Computed values

We ran r2SCAN on r2SCAN+rVV10 geometries on the reaction Mg-O + NH3 → Mg-NH2 + H-O of one molecule with one Mg-O bond in amorphous phase of CaMgSi2O6 (at one 2.19 Å bond picked as typical, with the attacked Mg bonded to 6 O, and the leaving O to 1 Si, 2 Mg and 1 Ca at angles of 93°, 113° and 138° to the bond) (remark: barely checked against measurements; a learned potential made the glass; other bonds change too; probably about 0.2 eV too low, to judge by coupled cluster on molecules; the search is unsure in glasses with a metal; includes the molecule's move from another atom, where it may react more easily) and found that its E_TS − E(lowest state of the molecule beside the bond) is 1.94 eV. When the reaction SiH2CH3* → SiH2* + CH3* (decomposition of an adsorbed fragment; the group's CH3 moves to a surface Si atom that is two bonds from its site, and its Si atom bonds to a surface Si atom that is bonded to its site) at two neighbouring rebonded atoms at a step's foot (Si-SiH2CH3 and Si-H) on otherwise clean Si(001)-2×1 with rebonded SB steps (4.73 nm² cell) is calculated with RPBE//r2SCAN+rVV10 (remark: r2SCAN+rVV10 missed its lab check on barriers; a bare dimer is flat rather than buckled in some state; its electronic state is in doubt; the steps were kept buckled, though a level form with spins is lower in some methods), the activation energy E_a is 1.19 eV and the reverse barrier is 1.73 eV. When the reaction GeH3* + H* → GeH2* + H2(g) (elimination from an adsorbed fragment; the group's H leaves with the other site's H) at two bonded surface atoms (Ge-GeH3 and Ge-H) on otherwise H-covered Ge(110) (1.36 nm² cell) is calculated with HSE06-D3(BJ)//r2SCAN+rVV10 with a CCSD(T) cluster correction (remark: not checked against measurements), the activation energy E_a is 2.21 eV. We ran r2SCAN+rVV10 on the etch step (*N)2(*NH)Si(OH) + H2O(g) + H2O(g) → (*N)(*NH)Si(OH)2 + *NH + H2O(g) (H2O breaking the Si-N back bond (to *N), with a second H2O as the proton's relay) on β-Si3N4(0001) with 6.0 NH2 and 6.0 NH per nm² (1.50 nm² cell) (remark: this method missed its lab check on barriers; a lower path may exist) and found that its activation energy from the adsorbed state is 2.06 eV, its transition state energy E_TS referenced to the free reactants is 0.95 eV, its reverse activation barrier with respect to the adsorbed final state is 0.43 eV and its overall reaction barrier, taken as the greatest climb from any state to a later one on the energy profile including desorption is 2.06 eV. When the ligand transfer F* + Si(CH3)3(NMe2) → NMe2* + SiF(CH3)3, which hands NMe2 to a top Hf atom (originally bonded to 6 F) on amorphous-phase HfF4 (1.39 nm² surface cell) is calculated with HSE06-D3(BJ)//r2SCAN+rVV10 (remark: r2SCAN+rVV10 missed its lab check on barriers; one site of one small amorphous model), the activation energy from the adsorbed state is 1.38 eV, the apparent activation barrier relative to the separated reactants is -0.18 eV, the reverse barrier height referenced to the adsorbed products is 0.79 eV and the effective barrier including desorption, defined as the largest rise from any state to a later state is 1.38 eV. We ran rev-vdW-DF2//r2SCAN+rVV10 on the reaction B-O-H* + SiH3(NiPr2) → B-O-SiH3* + HNiPr2 (next cycle's ligand exchange; following O-H* + BCl3 → O-BCl2* + HCl and then O-BCl2* + H2O → O-BCl(OH)* + HCl and then O-BCl(OH)* + H2O → O-B(OH)2* + HCl; the grafted B is bonded to one O of the surface) on α-cristobalite SiO2(101) at a hydroxyl coverage of 4.9 nm⁻² (one OH per silanol Si) (1.63 nm² supercell) (remark: r2SCAN+rVV10 missed its lab check on barriers) and found that its activation energy from the adsorbed state is 0.18 eV, its transition state energy E_TS referenced to the non-interacting reactants is -0.54 eV, its reverse activation barrier E_a,r with respect to the adsorbed products is 0.33 eV and its overall barrier for reaction and desorption, taken as the largest uphill energy difference from any earlier to any later state is 0.35 eV. We ran r2SCAN+rVV10 on the reaction AsH3(g) + CH3* → AsH2* + CH4(g) (exchange with a surface group; the molecule's H atom bonds to the surface group's C atom, and the rest of the molecule stays on the surface) at a surface In atom on otherwise clean InSb(110) (a neighbouring Sb bears H, 1.80 nm² cell) (remark: not checked against measurements) and found that its activation energy from the adsorbed state is 0.96 eV, its relative energy of the transition state (zero = separated reactants) is 0.38 eV and its E_b,rev referenced to the adsorbed products is 1.54 eV. When the reaction F* + BF2* → BF3 (ligand's removal by a reducing agent's fragment; following BF3 → BF2* + F*; the grafted B is bonded to two Cu of the surface) on bare Cu(111) (0.88 nm² cell) is calculated with rev-vdW-DF2//r2SCAN+rVV10 (remark: not checked against measurements), the activation energy E_a is 0.21 eV and the E_b,rev referenced to the adsorbed products is 1.57 eV.